EtCOOH adsorbed on bare anatase TiO2(101) (molecular adsorption, coverage 0.86 nm⁻²) was studied in ωB97M-V//r²SCAN+rVV10, where its ΔE_ads (negative means binding) equals -1.42 eV. electron-impact cracking of BiI2 gas to BiI⁺ + I + 2e⁻ was studied in r²SCAN-D4//ωB97X-D3(BJ) (remark: not checked against measurements), where its thermodynamic threshold energy at 0 K equals 9.61 eV. Within RPBE, a manganese-for-cobalt substitution in B20 CoSi (remark: not checked against measurements) is found to have a relaxation volume of 2.0 Å^3, a local magnetic moment on the solute atom of 0.6 μB, a ΔM_tot (defective minus pristine cell) of 1.8 μB, a formation energy sensitivity to equibiaxial tensile strain in the (001) plane, ∂E_form/∂ε of -31 meV/% and a slope of defect formation energy vs. axial tensile strain, uniaxial stress in the [100] direction of -11 meV/%. Within rev-vdW-DF2, the band of the antisymmetric Hf-Cl stretch of Cl bonded to Hf (one mode per cell) at the reacting site before the step O-HfCl3* + H2S → O-HfCl2(SH)* + HCl (earlier: HfCl4 binds at O-H and loses Cl as HCl) on hydroxylated α-cristobalite SiO2(101) (single silanols, 4.9 OH/nm²) (1.6 nm² per periodic cell) (remark: not checked against measurements; less sure, as it couples to atoms that were held) is found to have an IR band intensity per simulation cell (electric field along the surface normal) of 4.5 km/mol. Within hybrid DFT (HSE06), O-vacancy defect in a-InGaZnO4 cooled at 3 K ps⁻¹ (EF at CBM, ½O2 as reference state, 168-atom structure no. 2) (remark: a learned potential made the glass; not checked against measurements; corrected for the glass's own relaxation) is found to have a formation plus migration energy for long-range diffusion, from the lowest-energy site, charge state +2 of 3.94 eV. Within rev-vdW-DF2, SiI2CH3 adspecies on the Si termination of C54 TiSi2(111) (remark: this method missed its lab check) is found to have a formation energy relative to CH4(g), SiH4(g), HI(g) and H2(g) of -2.35 eV. polar orthorhombic Hf0.5Zr0.5O2 (space group 29) with cation-site Ca at 3.12% and compensating O vacancies on 1.56% of the O sublattice (-3% biaxial strain relative to the polar phase's (111) plane, lowest-energy orientation for this phase, one Zr16Hf15CaO63 SQS cell) was studied in r²SCAN+rVV10, where its V/N_cation equals 32.59 Å^3 and its σ∥ (mean in-plane stress, tensile positive) equals -12.5 GPa. The reaction C6H5S* + H* → PhSH at a full inhibitor layer of benzenethiol (bound by PhSH + OH* → C6H5S* + H2O; 2.7 per nm²) on a-Al2O3 with an OH site density of 7.2 sites/nm² (in-plane cell area 1.11 nm²) was studied in optB88-vdW//r²SCAN+rVV10 (remark: r2SCAN+rVV10 missed its lab check on layers' densities and losses; one patch of a glass that a learned potential made; other bonds change too; the reference surface relaxed to a lower form; the slab has a lower form), where its E_rxn, separated final state equals 0.67 eV and its desorption energy of the gaseous by-product equals 0.91 eV. The 11 O atoms (those within 4 Å of the defect) at an O vacancy (charge 0; the missing O was bonded to 1 In and 2 Ga; nearest metals Ga at 1.5 Å, Ga at 1.6 Å, In at 2.3 Å, Zn at 3.1 Å and Ga at 3.4 Å) in amorphous oxide with a metal composition of In:Ga:Zn = 1:1:2 was studied in DFT (r2SCAN) (remark: not checked against measurements; a learned potential made the glass), where its average initial-state O 1s core-level binding energy shift relative to the same atoms in the defect-free structure equals 0.05 eV. Within ωB97X-D3(BJ), gaseous B(NH3)⁺ (singlet, cation of: ammineboron) is found to have a R_B–N of 1.596 Å. Within r²SCAN-D4//PBE0-D3(BJ), the gas-phase reaction Ir(iPr-amd)(CO)2 → Ir(CO)2 + iPr-amd (iPr-amd: N,N'-diisopropylacetamidinato) (remark: not checked against measurements; spin-orbit coupling is treated only roughly) is found to have a bond dissociation enthalpy at 298 K of 426.4 kJ/mol. The removal of one surface atom as CuF(g) on F-covered Cu(111) at a coverage of 9.1 F atoms/nm², starting from the clean surface (0.66 nm² slab cell) was studied in rev-vdW-DF2//r²SCAN+rVV10 (remark: not checked against measurements; an upper bound), where its energy of removal at the most favourable site found, using surface ligands where any are needed equals 3.18 eV. A Si atom (bonded to 2 H) of gaseous silylene (SiH2) (isolated molecule) was studied in r²SCAN on r²SCAN+rVV10 geometries, where its ground-state Bader charge of Si equals 1.31 e and its Bader charge on Si in the core-hole state, including the charge of the hole equals 1.23 e. Within DFT-PBEsol, the Mo adatom on Mo/Si-terminated A15 Mo3Si(211) (ideal cut, lowest-energy termination) (remark: the same calculation in r2SCAN missed its lab check on pure metals' adatoms; this ideal face wouldn't be stable in equilibrium) is found to have a hopping barrier along [01-1] of 1.90 eV, a ΔEf + ΔEm for diffusive transport along [01-1], stoichiometric crystal at 300 °C of 2.71 eV, an Em (⊥ [01-1]) of 1.55 eV, a ΔEf + ΔEm for diffusive transport perpendicular to [01-1], stoichiometric crystal at 300 °C of 2.36 eV and a migration barrier across [01-1] relative to the lowest metastable state on the path of 0.80 eV. gaseous OsOCl4⁻ (doublet, anion of: tetrachlorooxoosmium) was studied in ωB97X-D3(BJ), where its zero-point energy equals 0.228 eV, its harmonic wavenumber of the lowest-frequency vibration equals 81 cm-1 and its largest harmonic wavenumber equals 1057 cm-1. Within r²SCAN+rVV10, the reaction N-H* + SiMe3(NMe2) → N-SiMe3* + HNMe2 (SiMe3(NMe2) = (dimethylamino)trimethylsilane) on NH-covered TiN(111) with one group on every site that the next nitrogen layer would occupy (in-plane cell area 0.93 nm²) is found to have a H–N separation at the saddle point for the bond that forms of 1.04 Å, a Si–N separation at the saddle point for the bond that forms of 2.26 Å, a dTS(N–H) of the bond cleaved in the reaction of 2.29 Å, a dTS(Si–N) of the bond cleaved in the reaction of 2.01 Å, a lower bound on the magnitude of the imaginary vibrational frequency at the transition state of 133 cm-1 and a zero-point energy difference between the transition state and the separated reactants of 0.20 eV. the homogeneous gas reaction in which RhCl(CO)2 oxidatively adds SiH2Cl2 to afford RhH(SiHCl2)Cl(CO)2 was studied in ωB97X-D3(BJ), where its Hirshfeld partial charge on the Rh atom of the first reactant equals 0.27 e, its length of the reacting Si–H bond in the second reactant equals 1.47 Å, its MBO of the reacting Si–H bond in reactant 2 equals 0.94 and its q(Si) (Hirshfeld, second reactant) equals 0.35 e. ZrCl4 adsorbed on hydroxylated β-Ga2O3(010) with 5.8 terminal OH and 5.8 bridging OH per nm² (molecular adsorption, coverage 0.73 nm⁻²) was studied in ωB97M-V//r²SCAN+rVV10 (remark: not checked against measurements; partly dissociated, with a bond stretched by over 18%; at best metastable, as a reacted form is lower in r2SCAN+rVV10), where its ΔE_ads (negative means binding) equals -2.63 eV. Ni on Hf's site in monoclinic HfO2 [P21/c] (in its lowest form at each charge) was studied in DFT (r2SCAN) (remark: the spin is unsure; the supercell may bias an open shell's anisotropy; not checked against measurements), where its ∂E^f/∂ε_biax, (001) plane, tensile ε > 0, q = -1, EF = VBM equals 72 meV/% and its first derivative of the defect formation energy with respect to tensile strain, [100] uniaxial stress, q = -1, Fermi level pinned at the top of the valence band equals -27 meV/%. Within rev-vdW-DF2, the reaction Al(CH3)3* + MoOCl3* → Al(CH3)3Cl* + MoOCl2* on Mo(110) (remark: this method missed its lab check; only an estimate, as no saddle converged) is found to have an Ea relative to separately adsorbed reactants of 1.03 eV. the gas-phase dissociative electron attachment e⁻ + ZnMe(tBu) → ZnMe + tBu⁻ was studied in ωB97M-V//ωB97X-D3(BJ) (remark: not checked against measurements), where its thermodynamic threshold energy at 0 K equals 2.69 eV. Al2Ti [Cmmm] (with the a axis shorter than b) was studied in PBEsol + Boltzmann transport (remark: the same calculation in r2SCAN missed its lab check), where its electron-phonon resistivity at 295 K along [100] equals 13.5 uOhm cm, its b-axis phonon-limited resistivity at 295 K equals 19.1 uOhm cm, its phonon-limited electrical resistivity along c at 295 K equals 23.9 uOhm cm and its average electrical resistivity over crystal directions at 295 K, phonon scattering only equals 17.9 uOhm cm. a single gas-phase pair of neutral Zr and Pt atoms (lowest-lying state found, central collision (b = 0), energy in the centre-of-mass frame) was studied in scalar-relativistic r²SCAN (remark: not checked against measurements), where its distance of closest approach r0 at E = 300 eV equals 0.954 Å, its distance of closest approach r0 at E = 1000 eV equals 0.720 Å and its distance of closest approach r0 at E = 3000 eV equals 0.527 Å. polar orthorhombic (space group No. 29) Hf0.5Zr0.5O2 co-substituted with Y (6.25% of cation sites) and Ge (3.12% of cation sites) plus compensating O-site vacancies (1.56% of O sites) (zero stress, single Zr15Hf14Y2GeO63 SQS, single domain, axis 1 ∥ long axis, axis 3 ∥ P (fluorite reference)) was studied in DFT (LDA) (remark: not checked against measurements), where its e31 equals -0.86 C/m², its e32 equals -1.21 C/m², its e15 equals -0.03 C/m² and its e24 equals 0.69 C/m². Within DFT (r2SCAN), ZrO2 in the polar orthorhombic Pca2_1 phase ((111) film at -1% in-plane biaxial strain, single-domain switching, polar and nonpolar (spacer) layers trading places) (remark: not checked against measurements) is found to have a polarisation switching barrier of 39.2 meV per formula unit and a spontaneous polarization Ps (half the switched charge along c) of 54.1 μC cm⁻². wurtzite AlN with Mg on 25% of the cation sites and Zr on 25% of the cation sites, with the dopants filling whole columns along c (stress-free, Al24Mg12Zr12N48 cell, single domain) was studied in DFT (LDA) (remark: the same calculation in r2SCAN+rVV10 missed its lab check), where its piezoelectric strain coefficient d33 equals 30.2 pm/V, its piezoelectric strain coefficient d31 equals -10.7 pm/V, its piezoelectric strain coefficient d15 equals -2.5 pm/V and its d33,f piezo coefficient of a clamped thin film (c-axis direction) equals 16.06 pm/V. gaseous GaMe2(NC4H8) (name: dimethyl(pyrrolidino)gallium) was studied in r²SCAN-D4//ωB97X-D3(BJ) (remark: not checked against measurements), where its IE_ad equals 6.95 eV. gaseous ZnBr (name: zinc monobromide) was studied in ωB97M-V//ωB97X-D3(BJ), where its Zn 4s component of the MO emptied upon vertical ionization equals 61 %, its Br 4p component of the MO emptied upon vertical ionization equals 28 %, its fraction of the vertically ionized orbital outside the occupied free-atom shells equals 10 % and its RMS radius of the vertically ionized orbital equals 1.9 Å. Within RPBE on rescaled rev-vdW-DF2 geometries, Ni in place of one Si atom in the top plane of the Si-terminated TaSi2(10-12) surface (Ni relaxes off the site) (remark: the same calculation in rev-vdW-DF2 missed its lab check on pure metals) is found to have a formation energy of substitutional Ni with respect to elemental solid Si and ferromagnetic bulk Ni of 1.18 eV and a segregation energy ΔE_seg referenced to a like site 4.2 Å beneath the surface (negative values favour this site) of 0.22 eV. MoOBr4(ads) → MoOBr3(ads) + Br(ads) on tetragonal MoSi2(110) (Mo/Si termination) was studied in optB88-vdW//rev-vdW-DF2 (remark: the same calculation in rev-vdW-DF2 missed its lab check; the barrier may be too low, as DFT didn't follow the whole path), where its barrier height from the adsorbed reactant to the transition state equals 0.36 eV and its transition-state energy referenced to the vapor-phase reactant equals -5.16 eV. Within rev-vdW-DF2 on r²SCAN+rVV10 geometries, one Ir atom on free-standing monolayer 1H-MoS2 with O in place of both S atoms of one column (remark: the same calculation in r2SCAN+rVV10 missed its lab check) is found to have an energy of the transition state for crossing the sheet, with the free atom as zero of 0.16 eV and an energy relative to an adatom on the pristine sheet at the transition state for passing through of 3.62 eV. Within r²SCAN with semicore states, an O atom (bonded to 3 Ga at 1.88 to 1.98 Å) in amorphous oxide with a metal composition of In:Ga:Zn = 1:2:1 (quenched structure 1, no defects) (remark: such values missed their lab check; a learned potential made the glass) is found to have a NQCC C_Q for ¹⁷O of 5.01 MHz.